Simulation summary

cubic Sc₃InO (Pm3̄m) by HSE06 hybrid DFT => calculated bandgap 0.0 eV
Cu3Au-type VPt₃, at 6 GPa by r2SCAN meta-GGA => DOS within ~0.2 eV of EF 0.909 states/eV per atom, mean carrier speed at the Fermi energy 2.985 10⁵ m/s, spin polarization P close to the Fermi level 61.52 %, largest atomic spin magnetic moment 1.593 μ_B; vs experiment: VPt3 (phase not stated) at ambient pressure: ordered moment 1 μB (for V, 1.7 K, atomically ordered)
VSn3S4Te4 (C2) by GGA-PBEsol => DOS within ~0.4 eV of EF 0.517 states/eV per atom, spin polarization P close to the Fermi level 19.01 %, largest atomic spin magnetic moment 0.664 μ_B
tetragonal In₆GaBi (P4/mmm), -1.5% biaxial strain in the (100) plane by optPBE-vdW => DOS within ~0.2 eV of EF 0.486 states/eV per atom